Calculated properties

1. ordered Sn0.5Ge0.5O2 [Cmmm], +1.6% strain applied along the [100] axis: DFT-PBE lowest q = 0 optical phonon frequency ν_opt (minus sign if imaginary) 125.8 1/cm